TiVMoPt (F-43m, #216) by SG4 => C44 93.67 GPa, free-carrier plasma energy averaged over all directions 3.805 eV, (ρλ)_avg over directions 10.03 10⁻¹⁶ Ω m², ν_H 0.318, longitudinal wave speed c_L in a polycrystal 5.665 km s⁻¹, transverse sound velocity v_t of the polycrystalline aggregate 2.929 km s⁻¹
HfTiNS (R3m) by MACE-MPA-0 (machine-learned potential) => C44 97.42 GPa, ν_H 0.258, longitudinal wave speed c_L in a polycrystal 5.900 km s⁻¹, transverse sound velocity v_t of the polycrystalline aggregate 3.371 km s⁻¹, elastic Debye temperature θ_D 471.1 K